## the reaction Ru(C2H5)Cp(CO)2* + O* → Ru(C2H4)Cp(CO)2* + OH* on Ru(10-11)
harmonic transition-state theory on RPBE//rev-vdW-DF2 results
remark: a ligand is bound by another atom than usual; an adsorbate's ring lies on the surface, and has nearly left its metal; the barrier may be far too high, as the path may not begin at the reactant's lowest pose; only an estimate, as no saddle converged; further bonds break past the saddle
log10 of the site-normalized backward rate constant in s⁻¹ at unit coverages, 300 °C: -8.1

## CoCl2(ad) → CoCl(ad) + Cl(ad) on Al/Co-terminated CoAl(110) precovered with CH3 at 6.6 × 10¹⁴ cm⁻², 0.91 nm² cell
harmonic transition-state theory on optB88-vdW//rev-vdW-DF2 results
remark: the same calculation in rev-vdW-DF2 missed its lab check on clean surfaces' barriers
log10 of the site-normalized backward rate constant in s⁻¹ at unit coverages, 300 °C: 7.2
log10 of the unblocked reaction probability per gas-surface encounter at 300 °C (no blocking by the layer): 0.0